Relaxed structures from a DFT study of SiFI adsorbed on Mo/Si-terminated tetragonal MoSi2(110)

They can include metastable forms and reference structures, such as a clean host or a free molecule. Learned potentials proposed many of the starting structures, and made any amorphous part.

A slab (FIMo28Si57), relaxed in rev-vdW-DF2 with the first 42 atoms held:
87
Lattice="12.0174 0 0 -6.0044 10.4182 0 0 0 22.5" pbc="T T F"
Si 10.746 0.245 6
Mo 8.155 0.744 6
Si 5.564 1.243 6
Si 3.021 1.733 6
Mo 0.43 2.232 6
Si 9.857 2.732 6
Si 7.314 3.222 6
Mo 4.723 3.721 6
Si 2.132 4.22 6
Si -0.411 4.71 6
Mo -3.002 5.209 6
Si 6.424 5.708 6
Si 3.881 6.198 6
Mo 1.29 6.697 6
Si -1.301 7.197 6
Si -3.844 7.686 6
Mo 5.583 8.186 6
Si 2.992 8.685 6
Si 0.449 9.175 6
Mo -2.142 9.674 6
Si -4.733 10.173 6
Mo 0 0 8.274
Si 9.426 0.499 8.274
Si 6.884 0.989 8.274
Mo 4.293 1.488 8.274
Si 1.702 1.988 8.274
Si -0.841 2.477 8.274
Mo 8.585 2.977 8.274
Si 5.994 3.476 8.274
Si 3.451 3.966 8.274
Mo 0.86 4.465 8.274
Si -1.731 4.964 8.274
Si 7.744 5.454 8.274
Mo 5.153 5.953 8.274
Si 2.562 6.452 8.274
Si 0.019 6.942 8.274
Mo -2.572 7.441 8.274
Si 6.854 7.941 8.274
Si 4.312 8.431 8.274
Mo 1.721 8.93 8.274
Si -0.871 9.429 8.274
Si -3.413 9.919 8.274
Mo 8.154 0.753 10.499
Mo 0.428 2.227 10.502
Mo 4.731 3.723 10.518
Mo 9.017 5.199 10.509
Si 3.905 6.194 10.54
Si -1.32 7.201 10.542
Mo 5.583 8.179 10.517
Mo -2.148 9.675 10.508
Si 10.739 0.245 10.559
Si 5.567 1.236 10.56
Si 3.016 1.734 10.561
Si 9.863 2.729 10.564
Si 7.314 3.214 10.565
Si 2.126 4.211 10.593
Si -0.411 4.703 10.6
Si 6.448 5.699 10.56
Mo 1.287 6.698 10.591
Si -3.86 7.689 10.55
Si 2.988 8.691 10.6
Si 0.45 9.18 10.604
Si -4.734 10.177 10.562
Mo -0.001 0.017 12.704
Mo 4.291 1.488 12.708
Mo 8.584 2.948 12.712
Mo -2.625 7.447 12.693
Si 9.403 0.482 12.799
Si 6.898 0.957 12.807
Si 1.676 2.005 12.806
Si -0.81 2.495 12.805
Si 5.982 3.44 12.808
Si 3.497 3.916 12.834
Mo 0.867 4.473 12.781
Si 7.781 5.438 12.817
Mo 5.188 5.94 12.758
Si 2.731 6.363 12.787
Si -0.182 6.936 12.833
Si 6.819 7.974 12.825
Si 4.361 8.454 12.844
Mo 1.729 8.938 12.796
Si -0.932 9.432 12.838
Si -3.405 9.916 12.818
Si -1.798 4.955 12.861
Si 1.349 6.883 14.516
I 4.783 5.994 15.522
F 1.124 6.78 16.11

A slab (FIMo28Si57), relaxed in rev-vdW-DF2 with the first 42 atoms held:
87
Lattice="12.0174 0 0 -6.0044 10.4182 0 0 0 22.5" pbc="T T F"
Si 10.746 0.245 6
Mo 8.155 0.744 6
Si 5.564 1.243 6
Si 3.021 1.733 6
Mo 0.43 2.232 6
Si 9.857 2.732 6
Si 7.314 3.222 6
Mo 4.723 3.721 6
Si 2.132 4.22 6
Si -0.411 4.71 6
Mo -3.002 5.209 6
Si 6.424 5.708 6
Si 3.881 6.198 6
Mo 1.29 6.697 6
Si -1.301 7.197 6
Si -3.844 7.686 6
Mo 5.583 8.186 6
Si 2.992 8.685 6
Si 0.449 9.175 6
Mo -2.142 9.674 6
Si -4.733 10.173 6
Mo 0 0 8.274
Si 9.426 0.499 8.274
Si 6.884 0.989 8.274
Mo 4.293 1.488 8.274
Si 1.702 1.988 8.274
Si -0.841 2.477 8.274
Mo 8.585 2.977 8.274
Si 5.994 3.476 8.274
Si 3.451 3.966 8.274
Mo 0.86 4.465 8.274
Si -1.731 4.964 8.274
Si 7.744 5.454 8.274
Mo 5.153 5.953 8.274
Si 2.562 6.452 8.274
Si 0.019 6.942 8.274
Mo -2.572 7.441 8.274
Si 6.854 7.941 8.274
Si 4.312 8.431 8.274
Mo 1.721 8.93 8.274
Si -0.871 9.429 8.274
Si -3.413 9.919 8.274
Mo 8.158 0.736 10.509
Si 3.045 1.731 10.54
Si 9.838 2.738 10.541
Si 7.297 3.226 10.55
Mo 4.723 3.716 10.517
Mo 9.009 5.212 10.508
Mo 1.29 6.707 10.5
Mo 5.581 8.182 10.502
Mo -2.134 9.678 10.518
Si 10.746 0.24 10.6
Si 5.588 1.236 10.56
Mo 0.427 2.235 10.591
Si 2.128 4.227 10.601
Si -0.41 4.716 10.605
Si 6.424 5.713 10.562
Si 3.875 6.2 10.559
Si -1.298 7.191 10.56
Si -3.848 7.689 10.56
Si 2.999 8.684 10.564
Si 0.45 9.169 10.565
Si -4.738 10.166 10.593
Mo 8.533 2.986 12.692
Mo 5.152 5.972 12.704
Mo -2.573 7.444 12.708
Mo 1.719 8.905 12.712
Mo 0.007 0.01 12.782
Si 6.921 0.977 12.816
Mo 4.328 1.478 12.758
Si 1.871 1.903 12.787
Si -1.041 2.476 12.833
Si 5.96 3.511 12.825
Si 3.502 3.992 12.843
Mo 0.87 4.474 12.797
Si -1.792 4.971 12.838
Si 7.752 5.455 12.818
Si 2.539 6.438 12.8
Si 0.034 6.913 12.808
Si 6.83 7.961 12.806
Si 4.343 8.45 12.805
Si -0.881 9.396 12.807
Si -3.367 9.873 12.834
Si 9.36 0.493 12.861
Si 0.486 2.408 14.518
I 3.917 1.531 15.521
F 0.268 2.304 16.113

A slab (FIMo28Si57), relaxed in rev-vdW-DF2 with the first 42 atoms held:
87
Lattice="12.0174 0 0 -6.0044 10.4182 0 0 0 22.5" pbc="T T F"
Si 10.746 0.245 6
Mo 8.155 0.744 6
Si 5.564 1.243 6
Si 3.021 1.733 6
Mo 0.43 2.232 6
Si 9.857 2.732 6
Si 7.314 3.222 6
Mo 4.723 3.721 6
Si 2.132 4.22 6
Si -0.411 4.71 6
Mo -3.002 5.209 6
Si 6.424 5.708 6
Si 3.881 6.198 6
Mo 1.29 6.697 6
Si -1.301 7.197 6
Si -3.844 7.686 6
Mo 5.583 8.186 6
Si 2.992 8.685 6
Si 0.449 9.175 6
Mo -2.142 9.674 6
Si -4.733 10.173 6
Mo 0 0 8.274
Si 9.426 0.499 8.274
Si 6.884 0.989 8.274
Mo 4.293 1.488 8.274
Si 1.702 1.988 8.274
Si -0.841 2.477 8.274
Mo 8.585 2.977 8.274
Si 5.994 3.476 8.274
Si 3.451 3.966 8.274
Mo 0.86 4.465 8.274
Si -1.731 4.964 8.274
Si 7.744 5.454 8.274
Mo 5.153 5.953 8.274
Si 2.562 6.452 8.274
Si 0.019 6.942 8.274
Mo -2.572 7.441 8.274
Si 6.854 7.941 8.274
Si 4.312 8.431 8.274
Mo 1.721 8.93 8.274
Si -0.871 9.429 8.274
Si -3.413 9.919 8.274
Mo 8.159 0.745 10.512
Mo 0.423 2.239 10.509
Mo 4.718 3.694 10.549
Mo -3 5.226 10.532
Mo 1.294 6.698 10.511
Mo 5.584 8.186 10.521
Si 0.47 9.172 10.536
Mo -2.145 9.682 10.53
Si -4.752 10.183 10.539
Si 10.738 0.25 10.566
Si 5.577 1.234 10.552
Si 3.002 1.734 10.565
Si 9.855 2.739 10.566
Si 7.314 3.228 10.576
Si 2.133 4.221 10.579
Si -0.414 4.716 10.569
Si 6.422 5.705 10.579
Si 3.885 6.19 10.576
Si -1.293 7.193 10.575
Si -3.85 7.685 10.581
Si 3.004 8.68 10.566
Mo 0 0.019 12.707
Mo 8.583 2.982 12.718
Mo 0.857 4.475 12.722
Mo 5.15 5.937 12.733
Mo 1.735 8.94 12.705
Si -0.796 9.414 12.719
Si -3.487 9.899 12.734
Si 9.406 0.507 12.828
Si 6.938 0.988 12.833
Mo 4.277 1.41 12.788
Si 1.643 2.02 12.837
Si -0.836 2.485 12.822
Si -1.758 4.963 12.843
Si 7.782 5.449 12.845
Si 2.539 6.459 12.83
Si 0.066 6.933 12.825
Mo -2.553 7.481 12.771
Si 6.801 7.933 12.846
Si 4.35 8.429 12.842
Si 5.958 3.465 12.871
Si 3.48 3.943 12.88
Si 3.751 0.501 14.932
I -2.388 8.302 15.551
F 2.84 0.986 16.18

A slab (FIMo28Si57), relaxed in rev-vdW-DF2 with the first 42 atoms held:
87
Lattice="12.0174 0 0 -6.0044 10.4182 0 0 0 22.5" pbc="T T F"
Si 10.746 0.245 6
Mo 8.155 0.744 6
Si 5.564 1.243 6
Si 3.021 1.733 6
Mo 0.43 2.232 6
Si 9.857 2.732 6
Si 7.314 3.222 6
Mo 4.723 3.721 6
Si 2.132 4.22 6
Si -0.411 4.71 6
Mo -3.002 5.209 6
Si 6.424 5.708 6
Si 3.881 6.198 6
Mo 1.29 6.697 6
Si -1.301 7.197 6
Si -3.844 7.686 6
Mo 5.583 8.186 6
Si 2.992 8.685 6
Si 0.449 9.175 6
Mo -2.142 9.674 6
Si -4.733 10.173 6
Mo 0 0 8.274
Si 9.426 0.499 8.274
Si 6.884 0.989 8.274
Mo 4.293 1.488 8.274
Si 1.702 1.988 8.274
Si -0.841 2.477 8.274
Mo 8.585 2.977 8.274
Si 5.994 3.476 8.274
Si 3.451 3.966 8.274
Mo 0.86 4.465 8.274
Si -1.731 4.964 8.274
Si 7.744 5.454 8.274
Mo 5.153 5.953 8.274
Si 2.562 6.452 8.274
Si 0.019 6.942 8.274
Mo -2.572 7.441 8.274
Si 6.854 7.941 8.274
Si 4.312 8.431 8.274
Mo 1.721 8.93 8.274
Si -0.871 9.429 8.274
Si -3.413 9.919 8.274
Mo 8.153 0.744 10.515
Si 3.043 1.736 10.539
Mo 0.435 2.239 10.532
Si 9.837 2.735 10.538
Mo 4.731 3.724 10.509
Mo 9.012 5.213 10.513
Mo 1.286 6.67 10.547
Mo 5.584 8.204 10.532
Mo -2.141 9.675 10.517
Si 10.737 0.242 10.575
Si 5.574 1.241 10.565
Si 7.305 3.225 10.565
Si 2.149 4.214 10.567
Si -0.427 4.706 10.552
Si 6.426 5.717 10.564
Si 3.881 6.204 10.576
Si -1.301 7.199 10.579
Si -3.846 7.691 10.574
Si 2.988 8.68 10.576
Si 0.45 9.167 10.575
Si -4.728 10.172 10.58
Mo 4.304 1.506 12.707
Si 1.768 1.937 12.738
Si -0.912 2.491 12.721
Mo 8.579 2.986 12.706
Mo 5.16 5.967 12.714
Mo -2.571 7.445 12.728
Mo 1.712 8.913 12.73
Mo -0.006 0.044 12.77
Si 9.371 0.489 12.83
Si 6.916 0.981 12.836
Si 5.976 3.487 12.829
Si 3.518 3.981 12.841
Mo 0.845 4.389 12.789
Si -1.785 4.977 12.833
Si 7.753 5.459 12.82
Si 6.821 7.954 12.844
Si 4.339 8.418 12.845
Si -0.889 9.446 12.832
Si -3.365 9.904 12.84
Si 2.525 6.446 12.879
Si 0.044 6.914 12.866
Si 1.025 3.333 14.925
I 0.153 0.861 15.55
F 2.065 3.432 16.164

A slab (FIMo28Si57), relaxed in rev-vdW-DF2 with the first 42 atoms held:
87
Lattice="12.0174 0 0 -6.0044 10.4182 0 0 0 22.5" pbc="T T F"
Si 10.746 0.245 6
Mo 8.155 0.744 6
Si 5.564 1.243 6
Si 3.021 1.733 6
Mo 0.43 2.232 6
Si 9.857 2.732 6
Si 7.314 3.222 6
Mo 4.723 3.721 6
Si 2.132 4.22 6
Si -0.411 4.71 6
Mo -3.002 5.209 6
Si 6.424 5.708 6
Si 3.881 6.198 6
Mo 1.29 6.697 6
Si -1.301 7.197 6
Si -3.844 7.686 6
Mo 5.583 8.186 6
Si 2.992 8.685 6
Si 0.449 9.175 6
Mo -2.142 9.674 6
Si -4.733 10.173 6
Mo 0 0 8.274
Si 9.426 0.499 8.274
Si 6.884 0.989 8.274
Mo 4.293 1.488 8.274
Si 1.702 1.988 8.274
Si -0.841 2.477 8.274
Mo 8.585 2.977 8.274
Si 5.994 3.476 8.274
Si 3.451 3.966 8.274
Mo 0.86 4.465 8.274
Si -1.731 4.964 8.274
Si 7.744 5.454 8.274
Mo 5.153 5.953 8.274
Si 2.562 6.452 8.274
Si 0.019 6.942 8.274
Mo -2.572 7.441 8.274
Si 6.854 7.941 8.274
Si 4.312 8.431 8.274
Mo 1.721 8.93 8.274
Si -0.871 9.429 8.274
Si -3.413 9.919 8.274
Mo 8.155 0.736 10.527
Mo 0.428 2.227 10.504
Mo 4.722 3.735 10.499
Mo -3.005 5.213 10.522
Mo 1.297 6.697 10.523
Mo 5.581 8.186 10.512
Mo -2.152 9.669 10.543
Si 10.742 0.245 10.572
Si 5.564 1.252 10.568
Si 3.019 1.741 10.561
Si 9.858 2.723 10.559
Si 7.309 3.225 10.559
Si 2.135 4.216 10.557
Si -0.414 4.704 10.56
Si 6.427 5.711 10.567
Si 3.878 6.202 10.571
Si -1.303 7.199 10.584
Si -3.851 7.683 10.576
Si 3.001 8.682 10.552
Si 0.438 9.178 10.623
Si -4.734 10.171 10.568
Mo 4.288 1.539 12.711
Mo 8.585 2.975 12.704
Mo 0.863 4.44 12.705
Mo 5.157 5.964 12.719
Mo 6.007 10.411 12.724
Si 9.396 0.501 12.848
Si 6.913 1.015 12.839
Si 1.688 1.974 12.803
Si -0.826 2.465 12.806
Si 5.978 3.493 12.801
Si 3.467 3.994 12.801
Si -1.746 4.921 12.812
Si 7.768 5.434 12.828
Si 2.543 6.413 12.844
Si 0.053 6.87 12.803
Mo -2.55 7.399 12.786
Si 6.83 7.933 12.821
Si 4.312 8.434 12.82
Mo 1.701 8.909 12.785
Si -3.437 9.927 12.849
Si -0.988 9.546 12.917
Si 0.323 9.024 14.845
I -1.749 7.429 15.567
F 0.399 9.952 16.173
